Calculations on the Tl-Pb-Bi compound TlPbBi2 [P4/mmm] with r2SCAN meta-GGA yield a calculated density of 10.90 g/cm^3, an energy relative to the most stable decomposition products of 92 meV/atom, an E_coh of 2.31 eV atom⁻¹ and an electronic density of states at the Fermi level N(EF) of 0.49 per eV per atom.